PtIn2 (space group Fm-3m, #225) / LDA / near-Fermi-level density of states (DOS, window half-width ≈ 0.2 eV) 0.372 states/eV per atom / mean magnitude of the group velocity on the Fermi surface 11.49 10⁵ m/s
Al4P3As (space group R3m, #160) / LDA / formation energy per atom -0.56 eV/atom
InB3P4 (space group I-42m) / PET-OMAD-S (machine-learned potential) / c44 103.2 GPa / VRH Poisson's ratio 0.233 / empirically predicted hardness H_V 12.66 GPa / longitudinal wave velocity of the polycrystalline aggregate 7.823 km s⁻¹ / transverse elastic wave velocity in the polycrystal 4.617 km s⁻¹ / Θ_D (elastic) 627.4 K
B2NP (space group P-4m2, #115), uniaxially strained by +4.5% along [001] / r²SCAN / strain energy 25.60 meV/atom / σ (uniaxial, tension positive) 21.36 GPa